a-InGaZnO$_4$, O atom (bonded to 1 In, 2 Ga and 1 Zn; 2.64 Å from the defect) at an O vacancy holding two H (charge 0; as two H on metals; the missing O was bonded to 1 In, 1 Ga and 1 Zn; nearest metals Ga at 1.9 Å, Zn at 2.3 Å, In at 2.5 Å, Ga at 2.8 Å and Ga at 3.1 Å)
functional: DFT (r2SCAN)
remark: such values missed their lab check; a learned potential made the glass; includes a lasting rearrangement of the glass
¹⁷O NMR quadrupolar coupling parameter C_Q: 2.80 MHz
quadrupole asymmetry parameter η: 0.78